First-principles data

| Formula | Symmetry | Functional | Result |
|---|---|---|---|
| Li2CrSnF6 | P1 | r²SCAN+U | magnitude of ms(Cr) with SOC 3.05 μ_B |
| orthorhombic RaFeN3 | Cmcm | r2SCAN | magnitude of ms(Fe) with SOC 2.51 μ_B |
| monoclinic Li2CeAcSe4 | P2/m | r²SCAN+rVV10 | magnitude of ms(Ce) with SOC 1.00 μ_B; net spin moment with SOC 0.99 μB per formula unit |
| monoclinic CsAgPuCl5 | C2/c | r²SCAN+rVV10 | magnitude of ms(Pu) with SOC 4.55 μ_B; net spin moment with SOC 4.86 μB per formula unit |
| monoclinic BaAgCrTe3 | P21/m | r²SCAN+rVV10 | magnitude of ms(Cr) with SOC 3.24 μ_B |
| tetragonal La2Ni3RuSb4 | P-4m2 | r2SCAN | magnitude of ms(Ru) with SOC 0.61 μ_B; net spin moment with SOC 1.01 μB per formula unit |
| orthorhombic TiVIr2 | Amm2 | r2SCAN | magnitude of ms(Ti) with SOC 0.24 μ_B; magnitude of ms(V) with SOC 1.07 μ_B |
| NaTlPuBr6 | P-31c | r²SCAN+rVV10 | magnitude of ms(Pu) with SOC 3.82 μ_B; net spin moment with SOC 3.86 μB per formula unit |
| tetragonal Mn2Co2NiPtAl2 | P-4m2 | r2SCAN | magnitude of ms(Mn) with SOC 3.45 μ_B; magnitude of ms(Co) with SOC 1.40 μ_B; magnitude of ms(Ni) with SOC 0.66 μ_B; magnitude of ms(Pt) with SOC 0.21 μ_B; net spin moment with SOC 10.02 μB per formula unit |
| Ti2Pt3Ga | P2/m | r2SCAN | magnitude of ms(Ti) with SOC 0.66 μ_B |
| rhombohedral TlBi2NiO6 | R3 | r²SCAN+U | magnitude of ms(Ni) with SOC 1.73 μ_B; magnitude of ms(O) with SOC 0.17 μ_B; net spin moment with SOC 2.99 μB per formula unit |
| tetragonal LiMnSb | P4/nmm | r2SCAN | magnitude of ms(Mn) with SOC 4.23 μ_B |
| orthorhombic Cs2OsBr2F4 | Fmmm | r²SCAN+rVV10 | magnitude of ms(Os) with SOC 0.91 μ_B |
| trigonal FrCm(SO4)2 | P-3 | r2SCAN | Cm spin moment magnitude (with SOC) 6.25 μ_B |
| orthorhombic Cr5Rh6Pt | Immm | r2SCAN | magnitude of ms(Cr) with SOC 2.86 μ_B; magnitude of ms(Pt) with SOC 0.16 μ_B |
| rhombohedral V2PtN | R-3m | r2SCAN | magnitude of ms(V) with SOC 0.58 μ_B |
| monoclinic Ni2Pt6Sn | C2/m | r2SCAN | magnitude of ms(Ni) with SOC 0.89 μ_B |
| monoclinic AmO2(IO3)2 | P21/c | r²SCAN+rVV10 | magnitude of ms(Am) with SOC 2.45 μ_B |
| trigonal HgPtAsO6 | P-31c | r2SCAN | magnitude of ms(Pt) with SOC 0.19 μ_B; net spin moment with SOC 0.73 μB per formula unit |
| Ta2VCo9 | P4/mmm | r2SCAN | magnitude of ms(Ta) with SOC 0.27 μ_B; magnitude of ms(V) with SOC 1.11 μ_B; net spin moment with SOC 5.65 μB per formula unit |
| Mn2SnF6 | P-31m | r²SCAN+U | magnitude of ms(Mn) with SOC 4.27 μ_B |
| rhombohedral Ta2Cr3Co | R-3m | r2SCAN | magnitude of ms(Cr) with SOC 0.62 μ_B; magnitude of ms(Co) with SOC 1.63 μ_B; net spin moment with SOC 3.48 μB per formula unit |
| trigonal HgMnSe2 | P3m1 | r²SCAN+rVV10 | magnitude of ms(Mn) with SOC 3.28 μ_B |
| NiIr5 | Cm | r2SCAN | magnitude of ms(Ni) with SOC 0.66 μ_B |
| tetragonal K2MnAuBr6 | I4/m | r²SCAN+U+rVV10 | magnitude of ms(Mn) with SOC 4.40 μ_B; magnitude of ms(Au) with SOC 0.33 μ_B; net spin moment with SOC 4.01 μB per formula unit |
| orthorhombic LaAmZr2O7 | Imma | r2SCAN | magnitude of ms(Am) with SOC 5.22 μ_B; net spin moment with SOC 5.85 μB per formula unit |
| tetragonal MnPd6Te | P4/mmm | r2SCAN | magnitude of ms(Mn) with SOC 4.24 μ_B |
| orthorhombic Co5RhIr6 | Immm | r2SCAN | magnitude of ms(Rh) with SOC 0.32 μ_B |
| triclinic Li2NiW2O8 | P-1 | r²SCAN+U | magnitude of ms(Ni) with SOC 1.71 μ_B |
| orthorhombic TaFeIrPt | Pmmm | r2SCAN | magnitude of ms(Ta) with SOC 0.39 μ_B; magnitude of ms(Fe) with SOC 2.61 μ_B; net spin moment with SOC 1.99 μB per formula unit |
| Cu2Cr3TaS8 | Pm | r2SCAN | magnitude of ms(Cr) with SOC 2.63 μ_B |
| monoclinic Cs2LiPuI6 | C2/m | r²SCAN+rVV10 | magnitude of ms(Pu) with SOC 4.74 μ_B |